DFT results

Hf₆Co₃NiSi₆ [Cm] by r²SCAN+rVV10 => volume 14.9 Å³ per atom
ordered Cd₀.₅Hg₀.₅S₀.₅Se₀.₅(11-20) surface [P3m1], t_film = 4.2 Å by revPBE (remark: doubtful: it includes the strain energy of another functional's geometry) => surface energy 0.13 J/m²
SrTiNi₂Sb₂ [R3m] by MACE-MPA-0 (machine-learned potential) (remark: without LO-TO splitting) => highest zone-center phonon frequency 238 cm⁻¹
ordered Hf₀.₅Zr₀.₅O₂ [P-4m2], neutral interstitial copper (Cuᵢ), 24 atoms per supercell by r2SCAN meta-GGA => net spin moment of the cell 0.969 μB, largest spin moment on one atom 0.159 μB
FeB-type TiB(001) surface, t_film = 9.1 Å by SCAN (remark: doubtful: it includes the strain energy of another functional's geometry) => surface energy 3.31 J/m²
ordered Ga₀.₅Al₀.₅N, slab model of the (110) surface, ~10 Å slab cut parallel to the {100} planes of the cubic parent structure by DFT-LDA => calculated band gap 0.58 eV
Ge₃Si₆C [Cm] by PET-OMat-S (machine-learned potential) => bulk modulus 87 GPa
CsCrS₂(11-20) surface [R-3m], t_film = 7.3 Å by DFT (PBEsol) => largest spin moment on one atom 2.788 μB